Crystal; System; Method; Remark; Binding energy (positive if bound) relative to interstitial H 0.2 Å into the amorphous HfO2 (Fermi level at the CBM of monolayer MoS2) [eV]
Cl on S's site with added H near the interface of amorphous HfO2 on monolayer MoS2; interface 1, 1.3 Å deep in the monolayer MoS2; r²SCAN+rVV10; "one site in one model; includes a wider rearrangement of the stack; a broken-symmetry spin state; its depth differs with its charge; not checked against measurements"; -0.58